r2SCAN gives Ni substituting for Co (site 5 of 5) in FeCo9 (space group P-6m2) (3.7% Ni) an a of 2.476 Å, a c-axis lattice parameter of 20.31 Å, a ⟨dNN⟩ (dopant site, 12-fold coordination) of 2.485 Å and a volume change per atom of -0.358 %.

HSE06 predicts that the (010) surface of In2GaP2Sb (space group Imm2) (6.3 Å film) has a calculated VBM–CBM gap of 0.7 eV.

MEAM (force field) gives Ni3Co3Mn (space group P6_3/m, no. 176) a K0 of 193 GPa.

r²SCAN+SOC predicts that the In2Sc2S(11-20) surface (space group R-3m, no. 166) (7.0 Å film) (remark: doubtful) has an electronic DOS in a window of about ±0.2 eV centered on the Fermi energy of 0.612 states/eV per atom.

rev-vdW-DF2 predicts that the (10-10) surface of La2Rh3Ge (space group P63/mmc) (14.6 Å film) has a work function φ of 3.2 eV.

r2SCAN gives the VMoC2(10-10) surface (space group P-3m1, no. 164) (5.0 Å film) an electronic DOS in a window of about ±0.2 eV centered on the Fermi energy of 0.458 states/eV per atom.

rev-vdW-DF2 predicts that a neutral Zr antisite on the Pd site (Zr_Pd) (site 4 of 4) in Pd9Zr2Ge (space group P4/mmm, no. 123) (24-atom cell) has an electronic DOS in a window of about ±0.4 eV centered on the Fermi energy of 0.365 states/eV per atom.

r2SCAN gives La3YZn3Ga (space group R3m) an electronic DOS in a window of about ±0.4 eV centered on the Fermi energy of 0.868 states/eV per atom, an arithmetic mean of the Voigt and Reuss shear moduli of 28.05 GPa, a Young's modulus (Voigt–Reuss–Hill average) of 71.42 GPa, an excess enthalpy over a mechanical mixture of R-3m La4Zn3Ga and R-3m Y4Zn3Ga of 16.14 meV/atom, a Hill-averaged Poisson ratio of 0.273 and a longitudinal sound velocity vl (polycrystalline) of 3.788 km/s.

HSE12s predicts that the Al5NP3As(100) surface (space group Imm2, no. 44) (3.8 Å film) has an ionization energy of 5.8 eV.

r2SCAN predicts that Sb substituting for Te (site 6 of 7) in Mo3VSeTe7 (space group P3m1) (1 in 21) has a total magnetization of the cell of 3.923 μ_B and a largest atomic spin magnetic moment of 1.496 μ_B.

r2SCAN predicts that a neutral Si vacancy (next to 2 Ge, 2 Mo, 2 Si and 2 Ta) in TaMo3Ge4Si4 (space group Pm) (24-atom cell) has a mean outward displacement of first-shell atoms from the defect site of -0.017 Å and a largest displacement of a host atom of 0.112 Å.

HSEsol predicts that a film with its surfaces parallel to the (101) planes of Al5Ni2PtCo2 (about 8 Å thick (on the ordered crystal's own axes), with Si for the outermost Al) has a magnetic moment of 0.3 μB/atom.

PBEsol gives In on the Pb site (In_Pb) (site 1 of 2) in Pb2ScLiO6 (space group R3, no. 146) (25% In) a calculated HOMO-LUMO energy gap ΔEHL of 0.000 eV.

LDA gives the AlSr2GeP(010) surface (space group P2_1/m, no. 11) (8.5 Å film) an ionization energy of 2.6 eV.

vdW-DF predicts that a neutral Mg vacancy in Ba3Mg2In7 (space group C2/m) (36-atom cell, from the pure elements) (remark: doubtful: it includes the strain energy of another functional's geometry) has a defect formation energy of 0.1 eV.

r2SCAN predicts that a film with its surfaces parallel to the (100) planes of RhMnSrGe2 (about 8 Å thick) has a work function φ of 3.7 eV.

PBEsol predicts that GeSi8C (space group R3m, no. 160) has a lowest optical phonon frequency at Γ (imaginary shown as negative) of 67.60 cm-1.

PBEsol predicts that a neutral Zr antisite on the In site (Zr_In) in In2Zr9Sc (space group P4/mmm, no. 123) (24-atom cell, from the pure elements) has a defect formation energy of 1.7 eV.

HSE12s predicts that the IrFr3F6(110) surface (space group Fm-3m, no. 225) (6.8 Å film) (remark: doubtful: the cells may differ in a second way, such as a distortion that only some of them made, so their differences needn't come from the stated change) has a calculated VBM–CBM gap of 3.3 eV.

r²SCAN+D3(BJ)-ATM predicts that the In2ZnAg4(100) surface (space group C2/m, no. 12) (5.8 Å film) has a work function φ of 4.1 eV.

PBEsol gives the Ir4TiSc3(110) surface (space group P4/mmm, no. 123) (10.9 Å film) an electronic DOS in a window of about ±0.2 eV centered on the Fermi energy of 0.680 states/eV per atom.

r²SCAN+rVV10 gives Ga on the Al site (Ga_Al) (next to 8 Al, 1 Cu, 2 Ti and 1 W) in Al8CuWTi2 (space group Amm2, no. 38) (1 in 24) (remark: doubtful: it includes the strain energy of another functional's geometry) a substitution energy E_sub of 0.1 eV.

r2SCAN gives Zr2Ge (space group P4/nmm, no. 129) a volume of 20 Å³/atom.

r2SCAN gives a neutral Sb vacancy (V_Sb) (site 1 of 6) in GaInSb2 (space group Pm, no. 6) (24-atom cell, from the pure elements) a defect formation energy of 2.6 eV.